Simulation summary

[PBEsol ΔSCF on r2SCAN+rVV10 geometries] hydroxylated wurtzite ZnO(0001), with 5.6 bridging OH per nm², surface Zn atom (bonded to 4 O; 1.2 Å below the adsorbate-free surface's top heavy atom; one of 2 alike) beside the adsorbed product of the step O-H* + O-InMe2* → (O)2InMe* + CH4 (earlier: InMe3 binds at O-H and loses Me as CH4), coverage 0.92 per nm² (remark: its lab check passed, but had no case like this; the slab has an unscreened polarization field; the slab's own field lowers the top's lines by roughly 0.2 eV against the substrate's; the product may have lower forms): Zn 2p3/2 core-level shift with respect to the substrate line = 0.37 eV
[HSE06 on r2SCAN geometries] amorphous indium gallium zinc oxide with an atomic ratio of In:Ga:Zn = 1:2:1, In atom (bonded to 5 O; to 6 O without the defect; 2.32 Å from the defect) at an O vacancy holding one H (charge -1; as H on metal; the missing O was bonded to 2 In, 1 Ga and 1 Zn; nearest metals Zn at 1.9 Å, In at 2.3 Å, In at 2.3 Å, Ga at 2.5 Å and In at 3.4 Å) (remark: such values missed their lab check, which had only other elements; a learned potential made the glass; it may ionize in a larger cell; metals trap two of the electrons, and in HSE06 such forms are almost never as stable as charge +1; the sign means little, as η is near 1): ¹¹⁵In quadrupolar coupling constant C_Q = 308 MHz
[r2SCAN+rVV10] wurtzite Al0.67Sc0.33N(0001) film sandwiched between Ti-terminated TiN(111) electrodes under short-circuit conditions, 8 cation planes thick, ordered alloy with zigzag chains of the rarer cation, rock-salt TiN strained to fit the film, single domain, with Y in place of all the outermost cations at its top interface, polarized away from the top interface, at the interface that the polarization points away from (remark: not checked against measurements; the electrode is strained by up to 5.6%; the film reconstructed here): out-of-plane separation Δz between the film's outermost cations and the electrode's terminating plane = 2.86 angstrom, buckling of the first electrode layer = 0.04 angstrom, QTAIM charge per unit area on the closer half of the electrode = 8.94 e/nm², average Bader charge of the film's outermost N atoms = -1.86 e, maximum height of the film's N atoms above its outermost cation plane = 1.49 angstrom
[r²SCAN] amorphous indium gallium zinc oxide with an atomic ratio of In:Ga:Zn = 5:1:6, O atom (bonded to 2 In and 1 Zn; 2.92 Å from the defect) at an O vacancy (charge +2; the missing O was bonded to 2 In and 1 Ga; nearest metals Ga at 1.8 Å, In at 2.4 Å, In at 2.6 Å, Zn at 3.2 Å and In at 3.5 Å) (remark: such values missed their lab check; a learned potential made the glass): ¹⁷O quadrupolar coupling constant C_Q = 4.10 MHz, electric field gradient asymmetry parameter = 0.79